Simulation summary

r2SCAN run on MoCo2Pt [I-4m2] finished: B0 = 234 GPa
r2SCAN run on Zr2NbMoN4 [Pmn21] finished: B0 = 290 GPa
r2SCAN+rVV10 run on delafossite LaCuO2 [R-3m] finished: B0 = 111 GPa; vs observed: bulk modulus 154 GPa (delafossite, rhombohedral, powder, high-pressure XRD)
r2SCAN run on Mn2GaGe [I4/mmm] finished: B0 = 94 GPa
r2SCAN+U run on Sr3MnSbF5 [P63mc] finished: B0 = 57 GPa
r2SCAN run on rhodium monoboride (RhB) [I41md] finished: B0 = 294 GPa
r2SCAN run on ThCo2 [I41/amd] finished: B0 = 111 GPa
r2SCAN run on Ta2Se3 [P21/m] finished: B0 = 71 GPa